1. F-doped amorphous Ga-Zn-O (one F_O, Ga:Zn = 1:2), in place of an O atom that was bonded to Ga at 1.83 and 1.85 Å and Zn at 1.99 Å, Fermi level at the bottom of the conduction band, with 1/2 F2 and 1/2 O2 as references: HSE06 (relaxed in HSE06) (remark: a learned potential made the glass; not checked against measurements; one site in one model; includes a lasting rearrangement of the glass) defect formation energy, q = +1 -0.12 eV